Simulation summary

A surface Ru atom (bonded to H, O and 9 Ru, and to B of the adsorbate; 1.0 Å below the adsorbate-free surface's top heavy atom) beside intact adsorbed BH3 on (0001) face of ruthenium with 25% of its hcp hollows filled by oxygen in a 2×2 superstructure (coverage 0.99 × 10¹⁴ cm⁻²) was studied in r2SCAN on r2SCAN+rVV10 geometries (remark: at best metastable, as a reacted form is lower), where its Bader effective charge of ruthenium in the ground state equals 0.27 e and its QTAIM charge of Ru in the presence of the core hole, including the hole's charge equals -0.05 e.
Within r2SCAN on r2SCAN+rVV10 geometries, a surface Ru atom (bonded to 6 Al and 4 Ru, and to 2 Cl and Mo of the adsorbate; 0.4 Å above the adsorbate-free surface's top heavy atom) beside intact adsorbed MoOCl4 on bare (110) face of RuAl (coverage 1.00 × 10¹⁴ cm⁻²) (remark: at best metastable, as a reacted form is lower) is found to have a Bader effective charge of ruthenium in the ground state of -1.04 e and a QTAIM charge of Ru in the presence of the core hole, including the hole's charge of -1.00 e.